Compound, Symmetry, Case, Method, Remark, Result
HfSn2S6, P-3m1, "substitutional arsenic on the sulfur site (As_S) (site 1 of 3), substitution level 1/24", rev-vdW-DF2, "doubtful: the moment doesn't fit the electron count, so bands are partly filled on this k-mesh", net spin moment of the cell 0.778 μB; largest spin moment on one atom 0.188 μB
3C-SiC, F-43m, "V substituting for Si, 3.7% V", r2SCAN+SOC, -, "net spin moment of the cell 0.991 μB; largest spin moment on one atom 0.965 μB; largest orbital moment on one atom, in size 0.019 μB"
monoclinic lanthanum phosphate, -, "neutral missing lanthanum atom (v_La), 24-atom host supercell", LDA, -, net spin moment of the cell 3 μB; largest spin moment on one atom 0.381 μB
GaS (gallium(II) sulfide), R-3m, "substitutional tantalum on the gallium site (Ta_Ga), substitution level 1/14", PBEsol, -, net spin moment of the cell 2 μB; largest spin moment on one atom 1.659 μB
Fr2LiInCl6, Fm-3m, "neutral missing lithium atom (v_Li), 40-atom host supercell", DD-r2SCANH, doubtful, net spin moment of the cell 1 μB
K2TeI4, I4/mmm, "Se substituting for I, 1 in 16", PBEsol, -, net spin moment of the cell 0.999 μB; largest spin moment on one atom 0.239 μB
CdSnO3, Pnma, "V substituting for Sn, 1 in 8", N12, -, net spin moment of the cell 0.926 μB; largest spin moment on one atom 0.880 μB
LiScPb2O6, R3, "substitutional indium on the lead site (In_Pb) (site 1 of 2), 25% In substitution", TASK, -, net spin moment of the cell 1 μB; largest spin moment on one atom 0.265 μB
ordered Mg0.375Cd0.25Zn0.375S, Pm, "substitutional phosphorus on the sulfur site (P_S) (site 6 of 8), substitution level 1/16", PBEsol, doubtful: the cell isn't fully relaxed, net spin moment of the cell 0.556 μB; largest spin moment on one atom 0.162 μB
Mg2Cd3Se5, Cm, "Sb substituting for Se (site 1 of 5), 1 in 15", r2SCAN+D3(BJ), -, net spin moment of the cell 1 μB; largest spin moment on one atom 0.304 μB
α-SnS, Pnma, "Co substituting for Sn, 1 in 16", AM05, -, net spin moment of the cell 3 μB; largest spin moment on one atom 2.201 μB
NdSeF, P4/nmm, "neutral missing neodymium atom (v_Nd), 24-atom host supercell", MVS, doubtful, net spin moment of the cell 23.54 μB; largest spin moment on one atom 3.026 μB
La2MoO6, I41/acd, "Na substituting for Mo, 1 in 4", r2SCAN, -, net spin moment of the cell 5 μB; largest spin moment on one atom 0.877 μB
2H-ScCuO2, P63/mmc, "substitutional gadolinium on the scandium site (Gd_Sc), substitution level 1/8", rev-vdW-DF2+U, -, net spin moment of the cell 7 μB; largest spin moment on one atom 6.834 μB
Pb3O4 (red lead), Pbam, "substitutional thallium on the lead site (Tl_Pb) (site 1 of 2), 16.7% Tl substitution", LDA, doubtful, net spin moment of the cell 0.000 μB; largest spin moment on one atom 0.000 μB
BaUO4, Pbcm, "neutral F interstitial, 24-atom cell", PBEsol, -, net spin moment of the cell 1 μB; largest spin moment on one atom 0.539 μB
low-cristobalite beryllium fluoride, -, "neutral missing fluorine atom (v_F), 48-atom host supercell", r2SCAN+D3(BJ), -, net spin moment of the cell 1 μB; largest spin moment on one atom 0.063 μB
thortveitite (Sc2Si2O7), C2/m, "Pd substituting for Sc, 10% Pd", r2SCAN+rVV10, -, net spin moment of the cell 1 μB; largest spin moment on one atom 0.645 μB
pyrochlore-type indium disilicate, -, "substitutional molybdenum on the silicon site (Mo_Si), substitution level 1/8", PBEsol, "doubtful: the moment doesn't fit the electron count, so bands are partly filled on this k-mesh", net spin moment of the cell 1.889 μB; largest spin moment on one atom 1.026 μB
Y3MnAlPS6, P1, large pair separation, mBEEF, not the ground state, net spin moment of the cell 8 μB; largest spin moment on one atom 3.905 μB
Cs2BaCd2Se4, C2/m, "substitutional antimony on the selenium site (Sb_Se) (3-fold site), substitution level 1/12", MS1, -, net spin moment of the cell 0.999 μB; largest spin moment on one atom 0.250 μB
Rb2MoO2S2, C2/c, "substitutional niobium on the molybdenum site (Nb_Mo), substitution level 1/4", BLYP+U, -, net spin moment of the cell 1.002 μB; largest spin moment on one atom 0.284 μB
GaBP2, Pmc21, "neutral gallium self-interstitial (Ga_i), 32-atom host supercell", PBEsol+D3, doubtful, net spin moment of the cell 0.293 μB; largest spin moment on one atom 0.043 μB
TeAsCl, -, "substitutional oxygen on the chlorine site (O_Cl) in a sheet, substitution level 1/12", HSE06, doubtful, net spin moment of the cell 1 μB
ordered Sr0.75Ca0.25FeO3, P4/mmm, "neutral missing oxygen atom (v_O) (site 2 of 3), 40-atom host supercell", r2SCAN, doubtful, net spin moment of the cell 31.97 μB
Zn2PBr, P-4m2, "neutral phosphorus on the zinc site (P_Zn), 32-atom host supercell", r2SCAN, -, net spin moment of the cell 1 μB; largest spin moment on one atom 0.367 μB
ordered InP0.375As0.625, R3m, "neutral missing arsenic atom (v_As) (site 5 of 5), 48-atom host supercell", HSE06, doubtful, net spin moment of the cell 1 μB
Na2MnSnSe4, P-4, "neutral interstitial copper atom (Cu_i), 32-atom host supercell", PBEsol, "doubtful: the moment doesn't fit the electron count, so bands are partly filled on this k-mesh", net spin moment of the cell 0.867 μB; largest spin moment on one atom 4.118 μB
BeCN2, I-42d, "substitutional antimony on the beryllium site (Sb_Be), substitution level 1/12", r2SCAN+rVV10, -, net spin moment of the cell 1 μB; largest spin moment on one atom 0.282 μB
Ra2YOsO6, Fm-3m, "substitutional barium on the radium site (Ba_Ra), substitution level 1/8", r2SCAN+D3(BJ)-ATM, not the ground state, net spin moment of the cell 12 μB; largest spin moment on one atom 1.604 μB
AgCr4AlS8, F-43m, "neutral silver self-interstitial (Ag_i), 28-atom host supercell", SCAN+rVV10, "not the ground state; doubtful: the moment doesn't fit the electron count, so bands are partly filled on this k-mesh", net spin moment of the cell 24.79 μB; largest spin moment on one atom 3.193 μB
Mg4AuCu, I422, "Mn substituting for Cu, 1 in 4", r2SCAN+rVV10, doubtful, net spin moment of the cell 3.645 μB